Calculated properties

crystal	symmetry	theory	remark	energy of mixing from Cs2SnBr2I4 and Rb2SnBr2I4 in the Imm2 structure [meV/atom]
SnRbCsBr2I4	#8	GGA-PBE	doubtful: the cell and its end members may not have kept one structure	-2.528